Simulation summary

- gaseous Et2S, name: diethyl sulfide: G0W0@ωB97X-D3(BJ)//ωB97X-D3(BJ) (remark: not checked against measurements) electron binding energy of occupied level 12, numbered downward from the highest with degenerate levels taken together 20.9 eV, electron binding energy of occupied level 13, numbered downward from the highest with degenerate levels taken together 22.1 eV, electron binding energy of occupied level 14, numbered downward from the highest with degenerate levels taken together 24.4 eV, electron binding energy of occupied level 15, numbered downward from the highest with degenerate levels taken together 25.5 eV